Calculated properties

Task: estimate the LAK on r2SCAN geometries result for a Zn atom (bonded to 4 O; 3.63 Å from the defect) at interstitial H (charge -1; as H on metal; nearest metals Zn at 1.6 Å, Zn at 1.7 Å, Zn at 2.9 Å, Zn at 3.2 Å and Zn at 3.2 Å) in indium zinc oxide (amorphous, 1 In per 5 Zn) (remark: such values missed their lab check; a learned potential made the glass; usually not the lowest form at this charge; includes a lasting rearrangement of the glass; the sign means little, as η is near 1).
Answer: C_Q(⁶⁷Zn) -13.6 MHz

Task: estimate the HSE06 on r2SCAN geometries result for a Zn atom (neighbours O at 1.90, 1.96, 2.03 and 2.06 Å; nearest metal Ga at 2.75 Å; 2.36 Å from the defect) at interstitial H (charge +1; as a hydroxyl; nearest metals Zn at 2.4 Å, Zn at 2.4 Å, Zn at 2.6 Å, Ga at 2.8 Å and Zn at 2.8 Å) in amorphous In-Ga-Zn-O (In:Ga:Zn = 1:3:6) (remark: such values missed their lab check; a learned potential made the glass; includes a lasting rearrangement of the glass; the sign means little, as η is near 1).
Answer: C_Q(⁶⁷Zn) 23.8 MHz and quadrupolar asymmetry parameter η_Q 0.97

Task: estimate the HSE06 on r2SCAN geometries result for a Zn atom (bonded to 4 O; 3.85 Å from the defect) at an O vacancy holding one H (charge +1; as H on metal; the missing O was bonded to 3 Ga; nearest metals Ga at 1.8 Å, Ga at 1.9 Å, Ga at 2.8 Å, Ga at 3.5 Å and Ga at 3.7 Å) in gallium zinc oxide (amorphous, 2 Ga per 1 Zn) (remark: such values missed their lab check; a learned potential made the glass; includes a lasting rearrangement of the glass).
Answer: C_Q(⁶⁷Zn) 12.6 MHz

Task: estimate the LAK on r2SCAN geometries result for a Zn atom (bonded to 4 O; 2.16 Å from the defect) at an O vacancy with one H 4.2 Å away (charge -1; as H on metal; the missing O was bonded to 2 In and 1 Zn; the metals nearest to the vacant site are In at 1.6 Å, In at 1.8 Å, Zn at 2.2 Å, Zn at 2.6 Å and In at 3.4 Å) in amorphous InGaZnO4 of low density (5.24 g/cm³) (remark: such values missed their lab check; a learned potential made the glass; metals trap two of the electrons, and in HSE06 such forms are almost never as stable as charge +1; the sign means little, as η is near 1).
Answer: C_Q(⁶⁷Zn) -19.9 MHz

Q: What does LAK on r2SCAN geometries give for a Zn atom (bonded to 4 O; 2.58 Å from the defect) at interstitial H (charge +1; as a hydroxyl; nearest metals Zn at 2.4 Å, Zn at 2.4 Å, Zn at 2.6 Å, Zn at 2.6 Å and In at 2.6 Å) in indium zinc oxide (amorphous, 1 In per 3 Zn) (remark: such values missed their lab check; a learned potential made the glass)?
A: The C_Q(⁶⁷Zn) is 24.0 MHz.

Task: estimate the r2SCAN result for a Zn atom (bonded to 4 O; 3.42 Å from the defect) at an O vacancy holding one H (charge -1; as H on metal; the missing O was bonded to 4 In; nearest metals In at 2.0 Å, In at 2.0 Å, In at 2.5 Å, In at 2.5 Å and Zn at 3.4 Å) in amorphous In-Ga-Zn oxide (In:Ga:Zn = 10:1:1) (remark: such values missed their lab check; a learned potential made the glass; it may ionize in a larger cell; metals trap two of the electrons, and in HSE06 such forms are almost never as stable as charge +1; the sign means little, as η is near 1).
Answer: C_Q(⁶⁷Zn) 14.2 MHz and quadrupolar asymmetry parameter η_Q 0.91

Q: What does HSE06 on r2SCAN geometries give for a Zn atom (bonded to 4 O; 3.95 Å from the defect) at an O vacancy holding one H (charge +1; as H on metal; the missing O was bonded to 1 Ga and 2 Zn; nearest metals Ga at 1.8 Å, Zn at 1.9 Å, Zn at 2.6 Å, Zn at 3.4 Å and Ga at 3.4 Å) in gallium zinc oxide (amorphous, 1 Ga per 2 Zn) (remark: such values missed their lab check; a learned potential made the glass)?
A: The C_Q(⁶⁷Zn) is 16.1 MHz.

Task: estimate the r2SCAN result for a Zn atom (neighbours O at 1.92, 2.06 and 2.19 Å; H at 1.65 Å; nearest metal Ga at 2.68 Å; 1.65 Å from the defect) at an O vacancy with one H 2.8 Å away (charge -1; as H on metal; the missing O was bonded to 2 Ga and 1 Zn; the metals nearest to the vacant site are Ga at 1.5 Å, Zn at 1.9 Å, Ga at 2.1 Å, Zn at 3.3 Å and Ga at 3.4 Å) in amorphous Ga-Zn oxide (Ga:Zn = 1:1) (remark: such values missed their lab check; a learned potential made the glass; metals trap two of the electrons).
Answer: C_Q(⁶⁷Zn) 41.3 MHz and quadrupolar asymmetry parameter η_Q 0.58

Q: What does HSE06 on r2SCAN geometries give for a Zn atom (bonded to 4 O; 3.03 Å from the defect) at interstitial H (charge +1; as a hydroxyl; nearest metals Zn at 2.5 Å, Zn at 2.5 Å, Zn at 2.6 Å, Zn at 2.8 Å and Zn at 2.9 Å) in amorphous Ga-Zn oxide (Ga:Zn = 1:5) (remark: such values missed their lab check; a learned potential made the glass; includes a lasting rearrangement of the glass)?
A: The C_Q(⁶⁷Zn) is 27.5 MHz.

Q: What does r2SCAN give for a Zn atom (bonded to 5 O and 1 H; to 6 O without the defect; 2.17 Å from the defect) at interstitial H (charge -1; as H on metal; nearest metals Ga at 1.5 Å, Zn at 2.2 Å, Ga at 2.7 Å, Ga at 3.0 Å and Ga at 3.3 Å) in gallium zinc oxide (amorphous, 5 Ga per 1 Zn) (remark: such values missed their lab check; a learned potential made the glass; usually not the lowest form at this charge; includes a lasting rearrangement of the glass; the sign means little, as η is near 1)?
A: The C_Q(⁶⁷Zn) is -13.2 MHz and the quadrupolar asymmetry parameter η_Q is 0.90.

Task: estimate the HSE06 on r2SCAN geometries result for a Zn atom (bonded to 4 O; 2.13 Å from the defect) at an O vacancy holding one H (charge +1; as H on metal; the missing O was bonded to 1 In, 2 Ga and 1 Zn; nearest metals Ga at 2.0 Å, Zn at 2.1 Å, In at 2.3 Å, Ga at 2.4 Å and Ga at 3.4 Å) in amorphous In-Ga-Zn-O (In:Ga:Zn = 2:3:1) (remark: such values missed their lab check; a learned potential made the glass; includes a lasting rearrangement of the glass).
Answer: C_Q(⁶⁷Zn) 21.8 MHz

Q: What does r2SCAN give for a Zn atom (neighbours O at 1.96, 1.96 and 1.98 Å; H at 1.62 Å; nearest metal Zn at 2.69 Å; 1.62 Å from the defect) at an O vacancy holding one H (charge +1; as H on metal; the missing O was bonded to 3 In and 1 Zn; nearest metals Zn at 1.9 Å, In at 2.1 Å, In at 2.2 Å, In at 2.8 Å and Zn at 3.0 Å) in amorphous In-Ga-Zn oxide (In:Ga:Zn = 5:1:3) (remark: such values missed their lab check; a learned potential made the glass; the sign means little, as η is near 1)?
A: The C_Q(⁶⁷Zn) is 12.1 MHz and the quadrupolar asymmetry parameter η_Q is 0.92.

Q: What does LAK on r2SCAN geometries give for a Zn atom (bonded to 4 O; to 5 O without the defect; 2.68 Å from the defect) at an O vacancy holding one H (charge +1; as H on metal; the missing O was bonded to 3 In and 2 Zn; nearest metals Zn at 1.9 Å, In at 2.1 Å, In at 2.5 Å, In at 2.7 Å and Zn at 2.7 Å) in indium zinc oxide (amorphous, 1 In per 2 Zn) (remark: such values missed their lab check; a learned potential made the glass)?
A: The C_Q(⁶⁷Zn) is 10.1 MHz.

Q: What does HSE06 on r2SCAN geometries give for a Zn atom (bonded to 3 O; to 4 O without the defect; 1.68 Å from the defect) at an O vacancy (charge 0; the missing O was bonded to 1 In, 1 Ga and 1 Zn; nearest metals Ga at 1.7 Å, Zn at 1.7 Å, In at 2.2 Å, In at 3.0 Å and Zn at 3.3 Å) in amorphous In-Ga-Zn oxide (In:Ga:Zn = 2:1:3) (remark: such values missed their lab check; a learned potential made the glass)?
A: The C_Q(⁶⁷Zn) is -10.6 MHz.

Q: What does HSE06 on r2SCAN geometries give for a Zn atom (bonded to 3 O; to 4 O without the defect; 2.51 Å from the defect) at interstitial H (charge -1; as a hydroxyl; nearest metals Ga at 2.4 Å, Zn at 2.5 Å, Ga at 2.8 Å, In at 2.8 Å and Zn at 3.0 Å) in amorphous In-Ga-Zn-O (In:Ga:Zn = 1:4:1) (remark: such values missed their lab check; a learned potential made the glass; metals trap two of the electrons, and in HSE06 such forms are almost never as stable as charge +1)?
A: The C_Q(⁶⁷Zn) is 22.7 MHz.

Q: What does r2SCAN give for a Zn atom (bonded to 4 O; 3.73 Å from the defect) at an O vacancy with one H 4.2 Å away (charge -1; as H on metal; the missing O was bonded to 4 Zn; the metals nearest to the vacant site are Zn at 1.5 Å, Zn at 1.7 Å, In at 2.1 Å, Zn at 2.7 Å and Zn at 3.3 Å) in amorphous In-Ga-Zn-O (In:Ga:Zn = 1:1:4) (remark: such values missed their lab check; a learned potential made the glass; it may ionize in a larger cell; metals trap two of the electrons, and in HSE06 such forms are almost never as stable as charge +1)?
A: The C_Q(⁶⁷Zn) is -20.7 MHz and the quadrupolar asymmetry parameter η_Q is 0.49.

Task: estimate the r2SCAN result for a Zn atom (bonded to 5 O; 3.65 Å from the defect) at interstitial H (charge -1; as a hydroxyl; nearest metals Zn at 2.2 Å, Zn at 2.4 Å, In at 2.5 Å, Zn at 2.7 Å and In at 2.7 Å) in amorphous In-Ga-Zn-O (In:Ga:Zn = 5:1:6) (remark: such values missed their lab check; a learned potential made the glass; it may ionize in a larger cell; metals trap two of the electrons, and in HSE06 such forms are almost never as stable as charge +1).
Answer: C_Q(⁶⁷Zn) 25.2 MHz and quadrupolar asymmetry parameter η_Q 0.38

Task: estimate the LAK on r2SCAN geometries result for a Zn atom (bonded to 4 O; 3.55 Å from the defect) at an O vacancy holding two H (charge 0; as two H on metals; the missing O was bonded to 4 In; nearest metals In at 2.1 Å, In at 2.2 Å, In at 2.5 Å, In at 2.5 Å and Ga at 3.6 Å) in amorphous In-Ga-Zn oxide (In:Ga:Zn = 3:1:2) (remark: such values missed their lab check; a learned potential made the glass).
Answer: C_Q(⁶⁷Zn) -11.8 MHz

Q: What does r2SCAN give for a Zn atom (bonded to 4 O at 1.94 to 2.00 Å) in amorphous In-Zn oxide (In:Zn = 2:1) (defect-free, quenched sample 7) (remark: such values missed their lab check; a learned potential made the glass; the sign means little, as η is near 1)?
A: The C_Q(⁶⁷Zn) is 16.0 MHz and the quadrupolar asymmetry parameter η_Q is 0.92.

Q: What does r2SCAN give for a Zn atom (bonded to 4 O at 1.85 to 2.07 Å) in amorphous In-Zn oxide (In:Zn = 5:1) (defect-free, quenched sample 4) (remark: such values missed their lab check; a learned potential made the glass)?
A: The C_Q(⁶⁷Zn) is -25.8 MHz and the quadrupolar asymmetry parameter η_Q is 0.87.

Task: estimate the LAK on r2SCAN geometries result for a Zn atom (bonded to 4 O; 3.93 Å from the defect) at interstitial H (charge -1; as a hydroxyl; nearest metals Ga at 2.5 Å, In at 2.7 Å, In at 3.0 Å, Ga at 3.1 Å and Zn at 3.1 Å) in amorphous In-Ga-Zn-O (In:Ga:Zn = 1:2:1) (remark: such values missed their lab check; a learned potential made the glass; it may ionize in a larger cell; metals trap two of the electrons, and in HSE06 such forms are almost never as stable as charge +1; the sign means little, as η is near 1).
Answer: C_Q(⁶⁷Zn) -20.0 MHz

Task: estimate the r2SCAN result for a Zn atom (bonded to 4 O; 2.59 Å from the defect) at interstitial H (charge +1; as a hydroxyl; nearest metals Zn at 2.4 Å, Zn at 2.6 Å, Zn at 2.8 Å, Ga at 2.9 Å and In at 3.0 Å) in amorphous In-Ga-Zn oxide (In:Ga:Zn = 1:1:2) (remark: such values missed their lab check; a learned potential made the glass; includes a lasting rearrangement of the glass).
Answer: C_Q(⁶⁷Zn) 18.0 MHz and quadrupolar asymmetry parameter η_Q 0.81

Task: estimate the HSE06 on r2SCAN geometries result for a Zn atom (bonded to 4 O; 3.02 Å from the defect) at an O vacancy holding one H (charge -1; as H on metal; the missing O was bonded to 1 In and 2 Zn; nearest metals Zn at 1.7 Å, Zn at 1.9 Å, In at 2.1 Å, Zn at 3.3 Å and Zn at 3.5 Å) in indium zinc oxide (amorphous, 1 In per 1 Zn) (remark: such values missed their lab check; a learned potential made the glass; it may ionize in a larger cell; metals trap two of the electrons, and in HSE06 such forms are almost never as stable as charge +1).
Answer: C_Q(⁶⁷Zn) 26.4 MHz